Computed values

NbB2 in P6/mmm, Mo migration by the vacancy mechanism, on Nb's site, paired with a vacancy of Nb by r2SCAN (remark: not checked against measurements; the ideal crystal is unstable in this method) => solute–vacancy binding energy (positive = attractive) 0.06 eV
IrAl3 in P63/mmc, No. 194, free-standing 1.94 nm thick (10-10) film, 16 atomic layers thick, Al-terminated top and bottom, current in the [1-210] direction at 300 K by PBEsol on rescaled r2SCAN geometries (remark: not checked against measurements; partly reconstructed from the ideal cut) => ballistic conductance divided by width (Gb/W) 9.35 G₀/nm, Sharvin conductance per unit cross section GSh/A 0.373 ×10¹⁵ S/m², ballistic G/A as a fraction of the bulk value 1.39, σ/σ_bulk (same constant τ) 1.37
unmodified rhodium (111), ordered monolayer of the amine C6H7N (R-NH2 → RNH2*, R = phenyl) by BEEF-vdW on rev-vdW-DF2 geometries (remark: this kind of calculation missed its lab check; at one density or more, not every molecule is bonded to the surface) => molecular areal density of lowest energy per molecule (candidates 3.22, 4.02 and 4.6) 3.22 molecules/nm²
amorphous GaZnO_x (Ga/Zn = 1/2), O atom (neighbours Ga at 1.84 Å (which has 4 O), Ga at 1.88 Å (4 O), Zn at 1.95 Å (4 O)), defect-free quenched configuration #4, spectral broadening 1 eV, measured ZnO peak used as the energy calibration standard by LAK with a full core hole on r2SCAN geometries (remark: such values missed their lab check; a learned potential made the glass) => E_onset (O K-edge, σ = 0.25 Mb) 532.68 eV, centroid energy of the O K-edge absorption spectrum between 528 and 548 eV 538.42 eV, O K-edge XANES peak energy (peak 1 of 2) 534.9 eV, O K-edge absorption peak energy (2nd of 2 peaks) 543.7 eV
Ir(111) slab with a p(2×2) array of O adatoms in threefold fcc positions (¼ monolayer), In atom (bonded to 3 Cl, and to 3 Ir of the surface) of intact adsorbed InCl3, surface coverage 0.98 nm⁻² by RPBE ΔSCF on r2SCAN+rVV10 geometries (remark: not checked against measurements; partly dissociated, with a bond stretched by over 18%) => shift in In 3d5/2 core ionisation energy (binding energy plus adsorbate-free surface work function) relative to indium attached to 3 Cl in InCl3 gas -3.47 eV
rutile SnO2 in P42/mnm, Pd on Sn's site, net spin 0 μB at charge 0 and 1 μB at charge -1 by DD-r2SCAN (remark: such values missed their lab check) => Franck–Condon energy EFC in final charge state 0, from the ground-state geometry of initial charge state -1 1.12 eV, mean number of phonons emitted (Huang–Rhys factor) on relaxing in charge state 0 from the charge -1 geometry 19, effective harmonic phonon energy of the q = 0 potential energy curve in the 0/-1 configuration coordinate diagram 55 meV, Franck–Condon energy EFC in final charge state -1, from the ground-state geometry of initial charge state 0 1.15 eV, mean number of phonons emitted (Huang–Rhys factor) on relaxing in charge state -1 from the charge 0 geometry 21, effective harmonic phonon energy of the q = -1 potential energy curve in the 0/-1 configuration coordinate diagram 49 meV
wurtzite aluminum nitride, Ti_Al–C_N complex, charge -1, spin 1/2, about Cs symmetry, nucleus: Al with 1 C at 1.89 Å and 3 N at 1.90 to 1.91 Å, 3.14 Å from the atom with the most spin, mean of 2 alike by DD-PBE0 on HSE06 geometries (remark: the isotropic part lacks core polarization) => isotropic component of the aluminum-27 hyperfine interaction 6.79 MHz, ²⁷Al anisotropic hyperfine constant b (A∥ = a + 2b) 1.02 MHz
Ca/W co-substituted Pca2₁ Hf0.5Zr0.5O2 (Ca on 3.12% of cation sites, W on 3.12% of cation sites), fully relaxed Hf15Zr15CaWO64 supercell, one special quasi-random structure by HSE06 (remark: not checked against measurements) => lattice constant a 5.266 Å, lattice constant b 5.050 Å, cell parameter c 5.080 Å
nickel monosilicide in Pnma, No. 62, Cd_Si center, rich limits from the elemental reference phases or the onset of spontaneous vacancy formation, neglecting secondary compound phases by optB86b-vdW on r2SCAN geometries (remark: not checked against measurements) => defect formation energy of dissolved Cd, Ni-rich chemical potentials, bulk Cd reference 0.47 eV, defect formation energy of dissolved Cd, Si-rich chemical potentials, bulk Cd reference 1.45 eV
uncovered (110) surface of TiO2 with the rutile structure, ordered monolayer of the carboxylic acid C12H25NO2 (R-COOH → RCOO* + H*, R = 11-aminoundecyl, H* on a surface anion), coverage 2.61 molecules nm⁻², 1 per surface cell by r2SCAN+rVV10 on rev-vdW-DF2 geometries (remark: not checked against measurements; sensitive to the slab's thickness) => energy change per molecule on reaction of the gas with the uncoated surface (negative if energy is released) -2.85 eV
amorphous InZnO_x (In/Zn = 2/1), Zn atom (bonded to 4 O; 3.81 Å from the defect) at interstitial H (charge -1; as H on metal; nearest metals In at 1.8 Å, In at 1.9 Å, In at 3.0 Å, In at 3.4 Å and Zn at 3.7 Å) by HSE06 on r2SCAN geometries (remark: such values missed their lab check; a learned potential made the glass; usually not the lowest form at this charge; includes a lasting rearrangement of the glass) => ⁶⁷Zn NMR quadrupolar coupling parameter C_Q 14.0 MHz
amorphous mixed oxide of indium, gallium and zinc in the atomic proportions 2:1:3, Zn atom (neighbours O at 1.91, 1.96, 2.02 and 2.11 Å; nearest metal Zn at 2.77 Å; 2.35 Å from the defect) at interstitial H (charge +1; as a hydroxyl; nearest metals Zn at 2.2 Å, Zn at 2.4 Å, Zn at 2.4 Å, Zn at 2.5 Å and Zn at 3.2 Å) by LAK on r2SCAN geometries (remark: such values missed their lab check; a learned potential made the glass; includes a lasting rearrangement of the glass) => ⁶⁷Zn NMR quadrupolar coupling parameter C_Q -25.0 MHz, electric field gradient asymmetry parameter 0.52
reaction AlH(CH3)2* → AlH(CH3)* + CH3* on Al-terminated γ-TiAl(110) precovered with 7.3 I per nm², cell cross-section 1.37 nm^2 by optB88-vdW//rev-vdW-DF2 (remark: the same calculation in rev-vdW-DF2 missed its lab check on clean surfaces' barriers; the surface itself rearranges; an adsorbed state may be short-lived; the layer rearranges into a lower form than its reference; the layer has a lower arrangement that the search missed; the barrier may be too high, as the path starts above the reactants' lowest state; counts from the reactant's rearranged layer; the top may be too high, as its layer is in a higher form than the reactant's; the search may have missed a lower arrangement of the layer; may include a further rebuilding of the surface; no saddle was found on the path) => maximum energy along the proposed path relative to the separately adsorbed products 0.90 eV
hexagonal gallium(III) nitride, S_N–Mn_Ga complex, Cs geometry, charge q = +1 by RPBE at r2SCAN's lattice => ⟨d(S–Ga)⟩ over 3 Ga neighbors of the defect S 2.247 Å
Si/W(100), most favorable site, 1.2 Si atoms nm⁻² by BEEF-vdW on rescaled rev-vdW-DF2 geometries (remark: the same calculation in rev-vdW-DF2 missed its lab check on pure metals) => E_ads(Si) with μ_Si from bulk Si, negative if exothermic -2.13 eV
α-aluminium oxide, V_O–C_Al complex, total spin moment of 0 μB in the +1 charge state and 1 μB in the 0 charge state, with a metastable structure in the 0 charge state by HSE06 (remark: one charge is never the lowest (negative U); such barriers missed their lab check, and real ones can be far lower) => Marcus activation energy for electron capture by the defect in charge state +1 0.45 eV, classical thermal barrier for hole capture from the 1D configuration-coordinate model, starting charge state 0 1.70 eV, Marcus barrier height for hole trapping at the defect with charge 0 1.56 eV